A cadmium-for-indium substitution (Cd_In) (next to 4 As) in In₂Ga₅P₂As₅ (P1, #1) (1 of 4 replaced) was studied in HSE06, where its computed width of the largest electronic gap close to EF equals 1.063 eV and its computed E_LUMO − E_HOMO equals 0.000 eV.